According to optB88-vdW//rev-vdW-DF2, the reaction Rh(acac)(CO)2* → Rh(acac)(CO)* + CO* on Rh(211) (acac: acetylacetonate) (remark: this method puts whole depositions too far uphill) has a reaction energy (each species adsorbed separately) of -0.25 eV. At the r2SCAN level, the vacancy-H pair (V_Ti–H_i) in anatase (TiO2) (charge -3) shows a Bader charge of Ti (one atom 3.2 Å from the defect's centre) of 2.30 e, a Bader charge of Ti (mean over 2 atoms 3.3 Å from the defect's centre) of 2.31 e, a Bader charge of Ti (one atom 3.4 Å from the defect's centre) of 2.29 e, a Bader charge of O (mean over 2 atoms 3.5 Å from the defect's centre) of -1.17 e, a Bader charge of O (one atom 3.6 Å from the defect's centre) of -1.18 e and a Bader charge of Ti (one atom 4.1 Å from the defect's centre) of 2.28 e. At the LAK on r2SCAN geometries level, 3C-SiC (F-43m) with Te on 6.25% of the C sites (3.0×10²¹ cm⁻³) (periodic array of neutral dopants, at the undoped r2SCAN lattice, no spin-orbit coupling) (remark: not checked against measurements) shows a shift on doping of the lowest level into which the valence band edge splits of -0.949 eV, a spectral weight of the lowest level into which the valence band edge splits of 20 %, a shift on doping of the second-lowest level into which the valence band edge splits of 0.211 eV and a spectral weight of the second-lowest level into which the valence band edge splits of 76 %. At the PBEsol ΔSCF on r2SCAN+rVV10 geometries level, an O atom (bonded to C and Si, and to Hf of the surface; one of 2 alike) of intact adsorbed Si(OEt)4 on hydroxylated monoclinic HfO2(-111) surface (2.3 terminal OH/nm², 2.3 bridging OH/nm²) (coverage 0.76 per nm²) (remark: not checked against measurements) shows a core-level O 1s binding-energy shift (relative to O bonded to C and Si in gaseous Si(OEt)4) of -0.83 eV. According to LAK on r2SCAN geometries, an O atom (bonded to 2 In and 1 Ga; 3.03 Å from the defect) at interstitial H (charge -1; as H on metal; nearest metals Zn at 1.7 Å, In at 2.0 Å, Ga at 2.5 Å, Zn at 3.0 Å and In at 3.1 Å) in amorphous indium gallium zinc oxide with an atomic ratio of In:Ga:Zn = 4:2:3 (remark: such values missed their lab check; a learned potential made the glass; usually not the lowest form at this charge; includes a lasting rearrangement of the glass) has a quadrupole coupling C_Q of ¹⁷O of 4.34 MHz. At the r2SCAN-D4//ωB97X-D3(BJ) level, the gas-phase ion-pair formation e⁻ + InCl2(NEt2) → InCl(NEt2)⁺ + Cl⁻ + e⁻ (remark: not checked against measurements) shows a thermochemical threshold energy at 0 K of 6.98 eV. According to B3LYP-D4/C-PCM, the second transition state in the aqueous cleavage of the Ge-Si bond of GeF3-SiH3 (a cluster model of SiGe) by F⁻ (3 further explicit waters, etchant at 1 mol/L, associative path; at this point: Ge-O forms) has a Ge-Si distance (bond to the leaving group) of 2.386 Å, a magnitude of the imaginary frequency of 51 cm-1, a Ge-O distance (forming bond) of 2.566 Å and an angle between the forming bond and the bond to the leaving group of 77 degrees. According to r2SCAN+rVV10//PBE0-D3(BJ), the gas-phase reaction SiI3N(CH3)2 → SiI2N(CH3)2 + I has a reaction enthalpy at 298 K of 268.7 kJ/mol.